Computed values

Calculations on a surface Co atom (bonded to 9 Co, and to 2 C of the adsorbate; 0.2 Å above the adsorbate-free surface's top heavy atom) beside intact adsorbed acetylacetone (enol) on bare Co(0001) (coverage 1.19 per nm²) with r2SCAN+rVV10 yield a d_min(Co–Co) of 2.43 angstrom, a length of the longest cobalt–cobalt bond of 2.54 angstrom, a smallest r(Co–C) to the adsorbed species of 2.03 angstrom and a maximum bond length r_max(Co–C_ads) of 2.19 angstrom.